Simulation summary

Within DFT-PBEsol, thortveitite-type indium pyrosilicate (uniaxial [001] strain of +2%) is found to have a lowest zone-center optical phonon frequency (negative if imaginary) of 107.4 cm^-1.

V<sub>2</sub>SnPtS<sub>8</sub> [P3m1] was studied in r²SCAN+rVV10, where its lowest zone-center optical phonon frequency (negative if imaginary) equals -132.9 cm^-1.

Within DFT-PBEsol, YLu<sub>5</sub>WO<sub>12</sub> [P1] is found to have a lowest zone-center optical phonon frequency (negative if imaginary) of 77.46 cm^-1, an average high-frequency dielectric constant of 4.786 and an orientationally averaged refractive index in the long-wavelength limit of 2.188.

Within PET-MAD-S 1.6 (machine-learned potential), In4P3Sb [Amm2] (-0.75% biaxial strain in the (100) plane) is found to have a lowest zone-center optical phonon frequency (negative if imaginary) of 38.11 cm^-1.

TlGaAl<sub>3</sub>As<sub>5</sub> [Imm2] was studied in SevenNet-0 (machine-learned potential), where its lowest zone-center optical phonon frequency (negative if imaginary) equals 41.22 cm^-1.

Within PET-OMat-S (machine-learned potential), Cu4SnSiS6 [Cm] is found to have a lowest zone-center optical phonon frequency (negative if imaginary) of 56.29 cm^-1.

ordered HgS<sub>0.2</sub>Se<sub>0.2</sub>Te<sub>0.6</sub> [R3m] (+2% uniaxial deformation along [0001], cell otherwise fixed) was studied in DFT-PBEsol, where its lowest zone-center optical phonon frequency (negative if imaginary) equals 15.83 cm^-1.

Ag2CdSnS4 [Pm] (+4.5% uniaxial strain along [100], other dimensions held) was studied in PET-OMat-S (machine-learned potential), where its lowest zone-center optical phonon frequency (negative if imaginary) equals 29.69 cm^-1.

Zn<sub>4</sub>GaSn [Pmmm] was studied in PET-OMat-S (machine-learned potential), where its lowest zone-center optical phonon frequency (negative if imaginary) equals 28.53 cm^-1.

Within PET-OMat-S (machine-learned potential), CsYSe<sub>2</sub> [R3m] is found to have a lowest zone-center optical phonon frequency (negative if imaginary) of 52.25 cm^-1.

Ba4GeP [P4/mmm] was studied in DFT-r2SCAN, where its lowest zone-center optical phonon frequency (negative if imaginary) equals 33.19 cm^-1.

Within SevenNet-l3i5+D3(BJ) (machine-learned potential), Sn<sub>4</sub>TiS<sub>4</sub>Se<sub>6</sub> [P3m1] (+2.25% (0001) biaxial strain) is found to have a lowest zone-center optical phonon frequency (negative if imaginary) of 13.62 cm^-1.

TiNbMoCu [F-43m] (-0.5% (001) biaxial strain) was studied in DFT-PBEsol, where its lowest zone-center optical phonon frequency (negative if imaginary) equals 171.1 cm^-1.

Within GFN1-xTB (tight binding), TiRh<sub>7</sub> [Fm-3m] (+3% (001) biaxial strain) is found to have a lowest zone-center optical phonon frequency (negative if imaginary) of 81.84 cm^-1.

Within rVV10, Sb2O3 [P21/c] (-3.6% biaxial strain in the (010) plane) is found to have a lowest zone-center optical phonon frequency (negative if imaginary) of 26.37 cm^-1.

VW<sub>2</sub>CN<sub>2</sub> [C2] (at a pressure of 15 GPa) was studied in DFT-r2SCAN, where its lowest zone-center optical phonon frequency (negative if imaginary) equals 233.1 cm^-1.

ZrNbW<sub>4</sub> [F-43m] was studied in PET-OMAD-S (machine-learned potential), where its lowest zone-center optical phonon frequency (negative if imaginary) equals 129.9 cm^-1.

Within DFT-PBEsol, ordered In<sub>0.2</sub>Al<sub>0.8</sub>P<sub>0.2</sub>As<sub>0.8</sub> [R3m] (+1% (0001) biaxial strain) is found to have a lowest zone-center optical phonon frequency (negative if imaginary) of 38.92 cm^-1.

Mg<sub>2</sub>CoZn<sub>2</sub>Ag [C2/m] was studied in DFT-r2SCAN, where its lowest zone-center optical phonon frequency (negative if imaginary) equals 70.18 cm^-1.

ordered Si<sub>0.5</sub>Ge<sub>0.5</sub> [C2/m] (at a pressure of 2 GPa) was studied in PET-MAD-S 1.6 (machine-learned potential), where its lowest zone-center optical phonon frequency (negative if imaginary) equals 77.85 cm^-1.

Within GFN1-xTB (tight binding), 2H-WSe2 [P63/mmc] (+2.4% shear strain between [11-20] and [1-100]) is found to have a lowest zone-center optical phonon frequency (negative if imaginary) of 22.51 cm^-1.

Within DFT-HSE06, SrAl<sub>2</sub>P<sub>2</sub> [R-3m] (in the SrIn<sub>2</sub>P<sub>2</sub> lattice) is found to have a lowest zone-center optical phonon frequency (negative if imaginary) of 96.81 cm^-1.

Within EAM (force field), TaPd [P4/nmm] (+0.8% uniaxial strain along [100]) is found to have a lowest zone-center optical phonon frequency (negative if imaginary) of 113.7 cm^-1.

In3Al3NP5 [P3m1] (at 1.5 GPa) was studied in GFN1-xTB (tight binding), where its lowest zone-center optical phonon frequency (negative if imaginary) equals 28.54 cm^-1.